Within r2SCAN+rVV10, Ca3BiTe (Cmce) is found to have an incompressibility of 36 GPa.
Within r2SCAN, ordered CaPtIn0.5Ga1.5 (Cm) is found to have an incompressibility of 72 GPa.
Within r2SCAN, AlPt9Ta2 (P4/mmm) is found to have an incompressibility of 265 GPa.
AgMg5Y (Cmcm) was studied in r2SCAN, where its incompressibility equals 48 GPa.
GaIn2As3 (I-4m2) was studied in r2SCAN+rVV10, where its incompressibility equals 64 GPa.
Within r2SCAN, YSc4In5 (P4/mmm) is found to have an incompressibility of 70 GPa.
Within r2SCAN, Sn2Sc (Cmcm) is found to have an incompressibility of 69 GPa.
In3Pt12Rh (P4/mmm) was studied in r2SCAN, where its incompressibility equals 228 GPa.